Calculated properties

Al9Ni3La [R32, no. 155] by r2SCAN meta-GGA → nearest neighbours (Ni–Al) 2.31 Å, nearest neighbours (La–Al) 3.04 Å
C2H7MnO8P [P21/c] by r2SCAN+U+rVV10 → elastic constant (C46) 3.3 GPa
TiCdTl2O4 [Pmn2_1, no. 31] by r2SCAN+rVV10 → energy above hull 65 meV/atom, cohesive energy 4.63 eV/atom, density 7.06 g/cm³, formation energy with spin-orbit coupling -1.796 eV/atom
CaPtGeSi2 [I4mm] by r2SCAN meta-GGA → mean Bader charge (Ca) 1.43 e, mean Bader charge (Pt) -1.97 e, mean Bader charge (Ge) -0.45 e, mean Bader charge (Si) 0.50 e
Sc2Mg2Zn [I4/mmm] by r2SCAN meta-GGA → log moment slope with log volume 0.97, hydrostatic bulk modulus 54.7 GPa
RbMgAlSb2 [C2/m] by r2SCAN+rVV10 → formation energy -0.50 eV per atom
Pt2NiW [Pmmm, no. 47] by r2SCAN meta-GGA → nearest neighbours (Pt–Pt) 2.63 Å, nearest neighbours (W–Ni) 2.67 Å
Ni5Mn2Si [Pbam, no. 55] by r2SCAN meta-GGA → elastic constant (C44) 115 GPa, elastic constant (C55) 114 GPa, elastic constant (C66) 45.9 GPa
In2AuPt [P-3m1, no. 164] by r2SCAN meta-GGA → shear modulus 22.7 GPa, Young's modulus 63.5 GPa, Poisson ratio 0.40, density 12.1 g/cm³, hydrostatic bulk modulus 101 GPa, universal anisotropy index 5.6
Pr2H4S [R-3m] by r2SCAN meta-GGA → formation energy -1.14 eV per atom
ZnCoLa2C [P4/mmm, no. 123] by r2SCAN meta-GGA → electrons per atom (filled shells, Zn 3d) 9.9, band centre from the Fermi level (filled shells, Zn 3d) -7.31 eV, electrons per atom (filled shells, C 2p) 3.3, band centre from the Fermi level (filled shells, C 2p) -3.04 eV
Rh5MoSc2B2 [P4/mbm, no. 127] by r2SCAN meta-GGA → mean Bader charge (Sc) 1.65 e, mean Bader charge (Mo) 0.66 e, mean Bader charge (Rh) -0.75 e, mean Bader charge (B) -0.11 e
SnDyGe [Cmcm, no. 63] by r2SCAN meta-GGA → mean Bader charge (Dy) 1.50 e, mean Bader charge (Sn) -0.50 e, mean Bader charge (Ge) -1.00 e
Ga5OsU [P4/mmm, no. 123] by r2SCAN meta-GGA → mean Bader charge (U) 1.28 e, mean Bader charge (Os) -1.23 e, mean Bader charge (Ga) -0.01 e
Cs2NaErCl6 [Fm-3m] by r2SCAN+rVV10 → field gradient Vzz (Cs) 0.00 ×10²¹ V/m², field gradient Vzz (Na) 0.00 ×10²¹ V/m², field gradient Vzz (Er) 0.00 ×10²¹ V/m², field gradient Vzz (Cl) 3.40 ×10²¹ V/m², field gradient's asymmetry (Cl) 0.00, quadrupole coupling size (Cl) 6.72 MHz
BaMg3Au [P21/m] by r2SCAN meta-GGA → formation energy -0.32 eV per atom